Computed values

r2SCAN+rVV10 run on LaZrAs in I4/mmm finished: formation energy per atom = -1.15 eV atom⁻¹
HSE06 defect energies with mass action run on tantalum-doped WS2 with a dopant concentration of 10^20.4 cm⁻³, annealed at 425 °C after growth at 600 °C, an anion share of 0.3 and a hydrogen partial pressure of 10^−3.5 bar (remark: hydrogen from H2 or its compound with the anion, whichever gives it the lower chemical potential) finished: base-10 logarithm of the hole concentration per cm³ = 19.75, thermodynamic supersaturation = -0.0795 eV
DFT (r2SCAN) run on ReNaN2 in #187 finished: magnetic moment = 0.00 μ_B/atom
hybrid DFT (HSE06) run on β-HfNCl finished: computed bandgap energy = 3.22 eV [lab value: band gap = 3.5 eV (β, indirect, approximate)]
DFT (r2SCAN) run on Si51Se in #146 finished: theoretical density = 2.38 g/cm3, energy of cohesion = 4.60 eV atom⁻¹, electronic DOS g(EF) = 0.066 per eV per atom
DFT (LDA) run on KSbF6 in #148 finished: volume = 13.5 Å^3/atom
PET-MAD run on Ni3CoB4 in #38, (211) surface plane finished: H2O dissociation TS energy from a machine-learning potential on structures it optimized = 0.30 eV, non-dissociative H2O adsorption energy for structures optimised and evaluated with a machine-learning interatomic potential = -0.49 eV, E_ads(dissociated H2O, adjacent fragments, MLIP//MLIP) = -0.93 eV
r2SCAN+rVV10 run on ThSr2C6 in #2, (11-3) surface plane finished: E_vac − EF = 2.24 eV
a learned potential, Reuss's bound at 300 K, on a structure that the potential relaxed and DFT didn't run on Ga22Pt4Ir7Li11 in #12 finished: Reuss-averaged bulk modulus BR at 300 K (ML potential) = 123.7 GPa
r2SCAN+rVV10 run on TlScO2 in R-3m finished: magnetic moment = 0.00 μ_B/atom
DFT (r2SCAN) run on PtIrBa2 in #164 finished: volume = 30.4 Å^3/atom
r2SCAN+rVV10 run on Au2La in #74 finished: theoretical density = 12.53 g/cm3, energy of cohesion = 4.81 eV atom⁻¹, electronic DOS g(EF) = 0.77 per eV per atom
Our DFT code (PBEsol) run on HfO2: monoclinic HfO2 with 1 O and 4 H added, in charge state +2, structure 11b2b1 finished: E − E_start = 0.14 eV
DFT (r2SCAN) run on PtPd2Hf in #123 finished: theoretical density = 15.34 g/cm3, decomposition energy (negative if stable) = -2 meV atom⁻¹, energy of cohesion = 6.04 eV atom⁻¹, electronic DOS g(EF) = 0.11 per eV per atom
Our DFT code (LDA) run on anion-first Al3GaP4/GaP interface with GaP under +2.5% strain (remark: positive if it keeps its carrier in the second material) finished: valence-band lineup = 0.421 eV, ΔEc = -0.192 eV
DFT (r2SCAN) run on ruthenarsenite (RuAs) finished: magnetic moment = 0.00 μ_B/atom
DFT (r2SCAN) run on SnZr2PdTe2 in #115 finished: volume = 22.9 Å^3/atom
DFT (r2SCAN) run on Ir2ZnB2 in I4/mmm finished: theoretical density = 14.10 g/cm3, decomposition energy (negative if stable) = -82 meV atom⁻¹, energy of cohesion = 5.97 eV atom⁻¹, electronic DOS g(EF) = 0.13 per eV per atom
DFT (PBE) run on Pd2ScY in #225 finished: formation energy per atom = -0.86 eV atom⁻¹
DFT (PBE) run on L12 Rh3Th, (111) surface plane finished: E_vac − EF = 3.88 eV
r2SCAN hyperfine tensor run on neutral VV center in 3C-SiC with a back Sn atom under (−2, −1.1, −2)% strain finished: b(¹³C) at C1 = 19.0 MHz
PBE0 run on NaBH3 in #12 finished: computed Eg^dir = 6.69 eV, theoretical density = 1.26 g/cm3
RPBE run on Ta3Ir2Pd7 in C2/m, (001) surface finished: ΔE_C (RPBE) = 3.30 eV, ΔE_O (RPBE) = -0.76 eV, DFT-RPBE ΔΔE_ads(C − O) = 4.06 eV
hybrid DFT (HSE06) run on InScCu2O4 in #10 finished: computed bandgap energy = 2.72 eV
r2SCAN+U run on BaY2NiO5 in Immm finished: largest atom-resolved magnetic moment = 1.61 Bohr magnetons, magnetic polarization J = 0.00 T, min(E_non-FM) − EFM = -57 meV per magnetic atom
DFT (r2SCAN) run on Cu3Y3K4S8 in #12 finished: theoretical density = 3.41 g/cm3, decomposition energy (negative if stable) = 17 meV atom⁻¹, energy of cohesion = 4.48 eV atom⁻¹
r2SCAN+rVV10 run on WSiO5 in Cc finished: computed bandgap energy = 3.50 eV
DFT (r2SCAN) run on rhombohedral Ir3Te8 finished: volume = 24.9 Å^3/atom
Our DFT code (PBE) run on NbC on nitride planes Al·Al·Al·Al·Al·Al·Al·Al·Al·Al·Al·Al·Al on GaN at −2% strain (remark: planes in order from the GaN) finished: sheet concentration Ns = 18.1 10¹²/cm², average potential barrier height = 1.89 eV, minimum nitride-plane buckling = 0.61 Å, electron gas depth = 12.6 Å, subband spacing = 0.332 eV
DFT (r2SCAN) run on ZrZnSb2O8 in #3 finished: formation energy per atom = -2.10 eV atom⁻¹
VASP (PBEsol) run on WSe2, doped with 10^18 cm⁻³ As, grown at 600 °C with anion share 0.5 finished: base-10 logarithm of the hole concentration per cm³ = 17.78, thermal ionisation energy of the acceptor = 0.0789 eV, thermodynamic supersaturation = -0.0213 eV
r2SCAN+rVV10 run on CdI in #12 finished: formation energy per atom = -0.47 eV atom⁻¹